{"compound": "Sn5Se7", "space_group": "C2/m", "method": "r2SCAN+rVV10", "energy of formation [eV/atom]": -0.4}
{"compound": "HgSnAs2", "space_group": "I-42d", "method": "r2SCAN+rVV10", "energy of formation [eV/atom]": 0.0}
{"compound": "monoclinic SmSnF₇", "space_group": "No. 14", "method": "r2SCAN", "energy of formation [eV/atom]": -3.5}
{"compound": "monoclinic Ti₂VO₅", "space_group": "No. 15", "method": "r2SCAN+U+rVV10", "energy of formation [eV/atom]": -3.0}
{"compound": "monoclinic Mg₂Si₅N₈", "space_group": "No. 4", "method": "r2SCAN", "energy of formation [eV/atom]": -1.2}
{"compound": "tetragonal Pd₂Sb", "space_group": "No. 139", "method": "r2SCAN", "energy of formation [eV/atom]": -0.4}
{"compound": "triclinic Cr₇(PO₄)₆", "space_group": "No. 2", "method": "r2SCAN+rVV10", "energy of formation [eV/atom]": -2.4}
{"compound": "Mn2Rh", "space_group": "Cmcm", "method": "r2SCAN+rVV10", "energy of formation [eV/atom]": -0.4}
{"compound": "Pt18AlSiB15P", "space_group": "Cm", "system": "no spin", "method": "r2SCAN", "energy of formation [eV/atom]": -0.2}
{"compound": "Pd2AuBi", "space_group": "Pmma", "method": "r2SCAN+rVV10", "energy of formation [eV/atom]": -0.2}
{"compound": "orthorhombic Pr₂Pt₅Cu₅", "space_group": "No. 47", "method": "r2SCAN", "energy of formation [eV/atom]": -0.7}
{"compound": "triclinic Ag₁₆Ge₇SiO₂₄", "space_group": "No. 1", "method": "HSE06", "energy of formation [eV/atom]": -1.0}
{"compound": "orthorhombic SrGa₂Te₂Se₂", "space_group": "No. 66", "method": "HSE06", "energy of formation [eV/atom]": -1.0}
{"compound": "cubic La₄Ir₆O₁₉", "space_group": "No. 197", "system": "spin polarisation off", "method": "r2SCAN", "energy of formation [eV/atom]": -1.9}
{"compound": "KAg", "space_group": "R-3m", "method": "r2SCAN+rVV10", "energy of formation [eV/atom]": 0.1}
{"compound": "tetragonal CeSbSe", "space_group": "No. 129", "method": "r2SCAN+rVV10", "energy of formation [eV/atom]": -1.7}
{"compound": "rhombohedral Y₃Se₂", "space_group": "No. 166", "method": "r2SCAN", "energy of formation [eV/atom]": -1.6}
{"compound": "tetragonal ZnAl₂SiN₄", "space_group": "No. 121", "method": "r2SCAN", "energy of formation [eV/atom]": -1.3}
{"compound": "rhombohedral ZnAl₁₀O₁₆", "space_group": "No. 160", "method": "r2SCAN", "energy of formation [eV/atom]": -3.2}
{"compound": "monoclinic AlCrO₃", "space_group": "No. 11", "method": "r2SCAN+U+rVV10", "energy of formation [eV/atom]": -2.8}
{"compound": "orthorhombic Au₄In₃Sb", "space_group": "No. 25", "method": "r2SCAN", "energy of formation [eV/atom]": -0.2}
{"compound": "ZnAl4As4Se", "space_group": "R3m", "method": "r2SCAN+rVV10", "energy of formation [eV/atom]": -0.6}
{"compound": "hexagonal Sc₃Tc", "space_group": "No. 194", "method": "r2SCAN", "energy of formation [eV/atom]": 0.0}
{"compound": "monoclinic Ga₈Te₁₂Se₃", "space_group": "No. 15", "method": "r2SCAN+rVV10", "energy of formation [eV/atom]": -0.4}